{"compound": "hydroxylated (001) surface of monoclinic HfO2 with 7.6 bridging OH groups per nm²", "system": "Ta atom (in C8H24N4Ta; bonded to 4 N, and to 3 O of the surface) of the adsorbed product of the step O-H* + Ta(NMe2)5 → O-Ta(NMe2)4* + HNMe2, coverage 0.95 per nm²", "method": "HSE06 ΔSCF on r²SCAN+rVV10 geometries", "remark": "not checked against measurements; the product may have lower forms; less sure for a transition metal in a compound", "core-level Ta 4f7/2 binding-energy shift (relative to Ta bonded to 5 N in gaseous Ta(NMe2)5) [eV]": 1.14}
{"compound": "ferroelectric LiNbO3", "system": "Mn_Nb", "method": "HSE06", "remark": "this method missed its lab check on levels", "emission width at 300 K (hole capture at charge -2) [eV]": 0.76}